Calculations on Al4 Co1 Ni3 [No. 47] with r2SCAN yield a longest distance from Al to its first shell of neighbours of 2.490 Å.

Calculations on BaAl4O7 [C2/c] (+2.4% uniaxial strain along [001]) with HSE06 yield a longest distance from Al to its first shell of neighbours of 1.820 Å and a mean transverse strain of -0.572 %.

Calculations on Ag2Cu2Al [Imm2] with r2SCAN yield a longest distance from Al to its first shell of neighbours of 2.990 Å.

With r2SCAN, we obtain for GaAlN2 [Cm] (-0.75% biaxial strain in the (100) plane) a longest distance from Al to its first shell of neighbours of 1.906 Å and a strain normal to the (100) plane of 0.370 %.

Calculations on Ta2Mn3Al [Cmmm] (+1.2% biaxial strain in the (001) plane) with PBEsol yield a longest distance from Al to its first shell of neighbours of 3.004 Å and a strain normal to the (001) plane of -0.885 %.

Calculations on TaNb2Ni2Al7 [Cm] (-1% biaxial strain in the (100) plane) with r2SCAN yield a longest distance from Al to its first shell of neighbours of 3.010 Å and a strain normal to the (100) plane of 0.525 %.

With r2SCAN, we obtain for Al2 Ba3 In4 [No. 12] (at p = 3 GPa) a longest distance from Al to its first shell of neighbours of 3.051 Å and a change in volume of -7.161 %.

With r2SCAN, we obtain for Al1 Ca2 Pt2 [No. 71] (+1.5% uniaxial deformation along [001]) a longest distance from Al to its first shell of neighbours of 2.510 Å and a mean transverse strain of -0.283 %.

With HSE06, we obtain for Al1 O3 Y1 [No. 62] (biaxial ε∥ = -0.5%, (001) plane) a longest distance from Al to its first shell of neighbours of 1.917 Å and a strain normal to the (001) plane of 0.381 %.

With r2SCAN, we obtain for Al3 Se2 Te2 [No. 12] (biaxial ε∥ = +1.5%, (100) plane) a longest distance from Al to its first shell of neighbours of 2.978 Å and a strain normal to the (100) plane of -0.781 %.

With r2SCAN, we obtain for ordered In₀.₆Al₀.₄P [No. 12] (biaxial ε∥ = -1.2%, (001) plane) a longest distance from Al to its first shell of neighbours of 2.633 Å and a strain normal to the (001) plane of 0.930 %.

With r2SCAN, we obtain for Al1 Ni3 Pd3 Ti5 [No. 44] (at p = 6 GPa) a longest distance from Al to its first shell of neighbours of 2.552 Å and a change in volume of -3.413 %.

Calculations on Al1 Cu2 In1 S2 Se2 [No. 1] (at p = 4.5 GPa) with HSE06 yield a longest distance from Al to its first shell of neighbours of 2.367 Å and a change in volume of -5.345 %.

With r2SCAN, we obtain for Al1 In4 P4 Sb1 [No. 44] (biaxial ε∥ = -3%, (001) plane) a longest distance from Al to its first shell of neighbours of 2.401 Å and a strain normal to the (001) plane of 3.186 %.

With r2SCAN, we obtain for Zr2Al3 [Fdd2] (-1% biaxial strain in the (001) plane) a longest distance from Al to its first shell of neighbours of 3.430 Å and a strain normal to the (001) plane of 0.579 %.

With r2SCAN, we obtain for Al1 Fe2 Ga1 H12 K2 [No. 5] (biaxial ε∥ = +3%, (001) plane) a longest distance from Al to its first shell of neighbours of 1.812 Å and a strain normal to the (001) plane of -2.061 %.

With r2SCAN, we obtain for Zr3AlO [Cmcm] (+1.5% biaxial strain in the (001) plane) a longest distance from Al to its first shell of neighbours of 2.927 Å and a strain normal to the (001) plane of -1.135 %.

With r2SCAN, we obtain for Al2 C1 Mo3 [No. 213] (-0.8% uniaxial deformation along [111]) (remark: doubtful: a reported test of magnetic order or of stability may not show what is said of it) a longest distance from Al to its first shell of neighbours of 2.971 Å.

With r2SCAN, we obtain for ordered Ga₀.₈₇₅Al₀.₁₂₅N [No. 8] (at p = 4 GPa) a longest distance from Al to its first shell of neighbours of 1.895 Å and a change in volume of -1.917 %.

Calculations on TiNbW2Al12 [Pmmm] (+1.5% uniaxial strain along [100]) with r2SCAN yield a longest distance from Al to its first shell of neighbours of 2.866 Å and a mean transverse strain of -0.427 %.

Calculations on Al1 As3 Ga4 Sb2 [No. 44] with HSE06 yield a longest distance from Al to its first shell of neighbours of 2.485 Å.

With r2SCAN, we obtain for Al1 Pt2 [No. 62] (biaxial ε∥ = +1.2%, (010) plane) a longest distance from Al to its first shell of neighbours of 2.929 Å and a strain normal to the (010) plane of -1.312 %.

Calculations on Ti2Co3NiAl10 [Amm2] (-0.8% uniaxial strain along [010]) with r2SCAN yield a longest distance from Al to its first shell of neighbours of 3.006 Å and a mean transverse strain of 0.157 %.

With r2SCAN, we obtain for Al2 N4 Sn1 Zn1 [No. 6] (biaxial ε∥ = +2%, (001) plane) a longest distance from Al to its first shell of neighbours of 2.012 Å and a strain normal to the (001) plane of -1.367 %.